{"formula": "a free-standing (111) film of 8 cation layers cut from monoclinic (P21/c) Hf0.5Zr0.5O2", "case": "Hf and Zr in alternate planes, with 4 × (O replaced by 2 F) on each face per 49 Å² cell", "xc": "r2SCAN+rVV10", "remark": "not checked against measurements", "⟨M–O⟩ bond length of 3-coordinated O at the higher-vacuum-level termination [angstrom]": 2.06, "mean Bader charge qB of oxygen with 3 cation neighbours at the face where the vacuum level is higher [e]": -1.27, "⟨M–O⟩ bond length of 4-coordinated O at the higher-vacuum-level termination [angstrom]": 2.22, "mean Bader charge qB of oxygen with 4 cation neighbours at the face where the vacuum level is higher [e]": -1.35}
{"formula": "a free-standing (001) film of 6 cation layers cut from polar orthorhombic (Pca21) HfO2", "case": "polar axis c, with 2 × (O replaced by NH) on each face per 26 Å² cell, faces named by its polarization as cut", "xc": "r2SCAN+rVV10", "remark": "not checked against measurements; the film left that phase as it relaxed, and what it became depends on the search", "avg. O bond length (O CN = 3, negative polar face) [angstrom]": 2.05, "⟨q_Bader⟩ of O bound to 3 cations at the P− face [e]": -1.28}
{"formula": "unsupported (011) nanosheet comprising 8 cationic layers of orthorhombic Pca21-ZrO2", "case": "polar c axis, coverage of 4 H2O per 38 Å² on each face", "xc": "r2SCAN+rVV10", "remark": "not checked against measurements", "avg. O bond length (O CN = 3, negative polar face) [angstrom]": 2.08, "⟨q_Bader⟩ of O bound to 3 cations at the P− face [e]": -1.28, "mean bond length ⟨d⟩ between OH and its 1 cation neighbour on the face with negative bound charge [angstrom]": 2.08, "average net Bader charge of 1-fold cation-coordinated OH at the negative polar surface [e]": -0.67, "mean length of the bonds from OH to its 2 coordinating metal ions at the negative polar termination [angstrom]": 2.17, "avg. Bader partial charge of OH (bound to 2 cations, negative polar surface) [e]": -0.71}